{"formula": "Bi5SbSe9", "case": "isolated sheet", "xc": "DFT (PBEsol)", "formation energy per atom [eV atom⁻¹]": -0.3}
{"formula": "Ge5Si3", "sg": "R3m, no. 160", "case": "neutral silicon self-interstitial, in the silicon-rich limit, using a cell of 32 atoms", "xc": "PW91", "remark": "doubtful: it includes the strain energy of another functional's geometry", "formation energy [eV]": 3.7}
{"formula": "Ti3TaSi8", "sg": "Cm, no. 8", "case": "hafnium substituting for titanium (site 1 of 2), 1/6 substitution", "xc": "DFT (PBE)", "electronic DOS in a window of about ±0.4 eV centered on the Fermi energy [states/eV per atom]": 0.337}
{"formula": "NiFe(110)", "sg": "P4/nmm, no. 129", "case": "5.3 Å thick", "xc": "EAM (force field)", "γ_surf [J/m^2]": 1.8}
{"formula": "In2AlGa3N6", "sg": "Cm", "xc": "DFT (PBE)", "atomic volume [Å³ per atom]": 13}
{"formula": "LiBC", "sg": "P63/mmc", "case": "(11-20) surface, 5.5 Å film", "xc": "PBE0@PBE", "theoretical band gap [eV]": 2.0}
{"formula": "La3Y3TaNbO14", "sg": "P1, no. 1", "xc": "SevenNet-0 (machine-learned potential)", "S-wave velocity of the polycrystalline material [km/s]": 3.237, "Debye temperature from elastic constants [K]": 439.4}
{"formula": "CrB4", "sg": "Immm", "case": "(110) surface, 7.3 Å film", "xc": "DFT (PBE)", "remark": "doubtful: it includes the strain energy of another functional's geometry", "γ_surf [J/m^2]": 2.4}
{"formula": "NbSnS2Se2", "sg": "Cm, no. 8", "case": "isolated sheet, 1 ML", "xc": "PBE+D3(BJ)", "remark": "doubtful", "E_vac − E_F [eV]": 5.3}
{"formula": "bcc Fe", "sg": "Im-3m", "xc": "DFT (PBEsol)", "lattice constant a [Å]": 2.786, "crystallographic density D_x [g/cm³]": 8.574, "average nearest-neighbor distance [Å]": 2.413, "average nearest-neighbor distance around Fe (CN = 8) [Å]": 2.413, "observed": "a = 2.87 Å (298 K), density = 7.86 g/cm³ (pure)"}
{"formula": "Ti2CrN3(10-10)", "sg": "P-3m1, no. 164", "case": "10.3 Å thick", "xc": "DFT (PBEsol)", "net spin moment [μ_B/atom]": 0.2}
{"formula": "SnGeTe2(110)", "sg": "P4/mmm, no. 123", "case": "15.3 Å thick", "xc": "WC", "E_vac − E_F [eV]": 4.0}
{"formula": "NbW2S4Se2", "sg": "Cm, no. 8", "case": "isolated sheet, 1 ML", "xc": "PBE+D3(BJ)", "electronic DOS in a window of about ±0.2 eV centered on the Fermi energy [states/eV per atom]": 0.412}
{"formula": "Cd2SeTe(11-20)", "sg": "P3m1, no. 156", "case": "6.8 Å thick", "xc": "WC", "IP [eV]": 5.4}
{"formula": "anatase-type ZrO2", "sg": "I41/amd", "case": "(110) surface, 7.1 Å film", "xc": "SevenNet-0 (machine-learned potential)", "γ_surf [J/m^2]": 1.6, "observed": "ZrO2 (monoclinic, P21/c): mean surface energy = 1.9 J/m² (surface enthalpy, derived from calorimetric data)"}
{"formula": "Pt3PdSi4", "sg": "Pm, no. 6", "case": "nickel substituting for platinum (site 3 of 3), 8.33% Ni-doped, at a (010) biaxial strain of +1% (ordered structure's axes)", "xc": "DFT (PBEsol)", "lattice constant a [Å]": 5.631, "lattice parameter b [Å]": 3.485, "lattice parameter c [Å]": 6.018, "average distance from the dopant site to its 10 nearest neighbors [Å]": 2.602, "ΔV_atom/V_atom [%]": -1.084}